Simulation summary

We ran rev-vdW-DF2 on Pd adatom on freestanding monolayer 1T-ZrSe$_{2}$ (remark: not checked against measurements) and found that its binding energy of the free neutral atom to the sheet (positive if bound) is 3.62 eV.